First-principles data

1. Zr$_3$AlC$_2$ MAX phase: DFT-HSE06 calculated electronic band gap 0.00 eV
2. ScSn$_2$ (space group I4$_1$/amd, tetragonal): DFT-r2SCAN mass per unit volume 6.64 g/cm3, signed distance to the hull of all other phases (positive above) -10 meV atom⁻¹, E$_{coh}$ per atom 3.99 eV/atom, electronic density of states at the Fermi level N(E$_F$) 0.47 per eV per atom
3. BaGa$_2$As$_2$ (space group P2$_1$/c, monoclinic): the study of doping limits (r2SCAN, against HSE06's band edges) n-type dopability limit below the conduction-band minimum (CBM) 0.22 eV, p-type dopability limit above the valence band edge -0.44 eV, minimum of the electron and hole doping limits -0.44 eV
4. Bi$_4$RhGe$_5$O$_{18}$ (space group Pm, monoclinic): DFT-r2SCAN net spin moment 0.11 μB/atom